First-principles data

hexagonal gallium mononitride, Re substitutional on Ga, charge +3, spin 1/2, about Cs symmetry, nucleus: Ga with 4 N at 1.91 to 2.05 Å, 3.28 Å from the atom with the most spin, mean of 4 alike by r²SCAN on HSE06 geometries -> quadrupole coupling eQVzz/h of ⁶⁹Ga 38.2 MHz, net spin on the atom (in its Voronoi cell) 0.013 electrons